Computed values

Cd substituting for Mg in MgIr2In [Fm-3m] (1 in 8) was studied in DFT (PBEsol), where its density of states N(E) averaged over approximately E_F ± 0.4 eV equals 0.368 states/eV per atom.
Sr₂Pd₄As₃ [I4̄m2, #119] was studied in DFT (r2SCAN), where its density of states N(E) averaged over approximately E_F ± 0.4 eV equals 0.397 states/eV per atom.
Within DFT (r2SCAN), TaWMo₃ [I4mm, #107] is found to have a density of states N(E) averaged over approximately E_F ± 0.4 eV of 0.403 states/eV per atom.
A neutral Zr-on-Sn antisite (site 1 of 4) in ZrMn6AlSn5 [P-6m2] (39-atom cell) was studied in WC, where its density of states N(E) averaged over approximately E_F ± 0.4 eV equals 0.658 states/eV per atom, its spin polarization near the Fermi level equals -6.70 % and its largest local spin magnetic moment μ_spin equals 2.323 Bohr magnetons.
Within mBEEF, Ti₂InN [P6₃/mmc, #194] is found to have a density of states N(E) averaged over approximately E_F ± 0.4 eV of 0.511 states/eV per atom.
α-MoB₂ [P6/mmm, #191] was studied in WC, where its density of states N(E) averaged over approximately E_F ± 0.4 eV equals 0.495 states/eV per atom.
A neutral vacancy on the Te sublattice (V_Te) (site 2 of 2) in Y₈SiBi₃Te₄ [R3̄m, #166] (calculated in a cell of 32 atoms) was studied in r2SCAN+rVV10, where its density of states N(E) averaged over approximately E_F ± 0.4 eV equals 0.376 states/eV per atom.
Within DFT (r2SCAN), a neutral vacancy on the Cu sublattice (V_Cu) in Pd₄CuSn [C2/m, #12] (calculated in a cell of 36 atoms) is found to have a density of states N(E) averaged over approximately E_F ± 0.4 eV of 0.436 states/eV per atom.
Within r2SCAN+SOC, a neutral vacancy on the Pd sublattice (V_Pd) in Pt₂PdGe [Fmmm, #69] (calculated in a cell of 32 atoms) is found to have a density of states N(E) averaged over approximately E_F ± 0.4 eV of 0.371 states/eV per atom.
Sc₂CoSi₂ [P4/mbm, #127] was studied in hybrid DFT (HSE06), where its density of states N(E) averaged over approximately E_F ± 0.4 eV equals 0.454 states/eV per atom.
ZrNbFe4 [F-43m] was studied in BLYP, where its density of states N(E) averaged over approximately E_F ± 0.4 eV equals 1.187 states/eV per atom, its spin polarization near the Fermi level equals -13.19 % and its largest local spin magnetic moment μ_spin equals 1.533 Bohr magnetons.
Within AM05, a neutral Ta antisite on the Hf site (Ta_Hf) (3-fold site) in Hf₂Ta₂C₃ [R3m, #160] (calculated in a cell of 28 atoms) (remark: doubtful: the average over energy may be far from the value at the Fermi level itself, and can even change the other way) is found to have a density of states N(E) averaged over approximately E_F ± 0.4 eV of 0.427 states/eV per atom.
B2 FeSi was studied in hybrid DFT (HSE06), where its density of states N(E) averaged over approximately E_F ± 0.4 eV equals 0.064 states/eV per atom.
Within hybrid DFT (HSE06), P replacing Te (P_Te) in La₆IrTe₂ [P31m, #157] (substituted fraction x = 1/6) is found to have a density of states N(E) averaged over approximately E_F ± 0.4 eV of 0.804 states/eV per atom.
Pb substituting for Sn in FeZnSnO4 [Imma] (1 in 4) was studied in DFT (r2SCAN), where its density of states N(E) averaged over approximately E_F ± 0.4 eV equals 0.131 states/eV per atom, its spin polarization near the Fermi level equals -98.55 %, its net μ_spin per cell equals 18 Bohr magnetons and its largest local spin magnetic moment μ_spin equals 3.791 Bohr magnetons.
Within hybrid DFT (HSE06), Hf replacing Zr (Hf_Zr) in ZrNbN₂ [P6₃mc, #186] (12.5% Hf doping) (remark: doubtful: the cells may differ in a second way, such as a distortion that only some of them made, so their differences needn't come from the stated change) is found to have a density of states N(E) averaged over approximately E_F ± 0.4 eV of 0.276 states/eV per atom.
A neutral vacancy on the Mg sublattice (V_Mg) (next to 4 Mg and 12 Zn) in Mg₃AgZn₈ [P3m1, #156] (calculated in a cell of 36 atoms) was studied in hybrid DFT (HSE06), where its density of states N(E) averaged over approximately E_F ± 0.4 eV equals 0.205 states/eV per atom.
Pb replacing Al (Pb_Al) in NiAs-type AlAs [P6₃/mmc, #194] (substituted fraction x = 1/18) was studied in DFT (r2SCAN), where its density of states N(E) averaged over approximately E_F ± 0.4 eV equals 0.196 states/eV per atom.
S replacing Te (S_Te) in Sb₃Te₂Se₂ [C2/m, #12] (25% S doping) was studied in DFT (PBEsol), where its density of states N(E) averaged over approximately E_F ± 0.4 eV equals 0.385 states/eV per atom.
Bi replacing P (Bi_P) in Ta₃AsP₂ [P6̄m2, #187] (substituted fraction x = 1/8) was studied in DFT (r2SCAN), where its density of states N(E) averaged over approximately E_F ± 0.4 eV equals 0.194 states/eV per atom.
Within hybrid DFT (HSE06), Al replacing As (Al_As) in Ti₂CAs [P6₃/mmc, #194] (25% Al doping) is found to have a density of states N(E) averaged over approximately E_F ± 0.4 eV of 0.412 states/eV per atom.
A neutral Hf vacancy (site 2 of 2) in Hf2Zr2NbS10 [P3m1] (45-atom cell) was studied in r2SCAN+D3(BJ) (remark: doubtful: the cells may differ in a second way, such as a distortion that only some of them made, so their differences needn't come from the stated change), where its density of states N(E) averaged over approximately E_F ± 0.4 eV equals 0.113 states/eV per atom.
Within BLYP, MgY₃Pd₂CuAl₂ [Amm2, #38] is found to have a density of states N(E) averaged over approximately E_F ± 0.4 eV of 0.644 states/eV per atom.
Within DFT (PBEsol), Cr replacing Cu (Cr_Cu) in güggenite (MgCu₂O₃) (substituted fraction x = 1/16) (remark: doubtful) is found to have a density of states N(E) averaged over approximately E_F ± 0.4 eV of 0.349 states/eV per atom and a net μ_spin per cell of 2.529 Bohr magnetons.